Sr2PdAu3Sb4 (space group P-4m2, tetragonal)
functional: r²SCAN+rVV10
volume-normalised absorption cross-section of a small spherical particle in water over 400–700 nm: 17 μm²/μm³
volume-normalised absorption cross-section of a small spherical particle in water over 700–1350 nm: 7.9 μm²/μm³

Y2SnN (space group R-3m, rhombohedral)
functional: r2SCAN
volume-normalised absorption cross-section of a small spherical particle in water over 400–700 nm: 20 μm²/μm³
volume-normalised absorption cross-section of a small spherical particle in water over 700–1350 nm: 5.9 μm²/μm³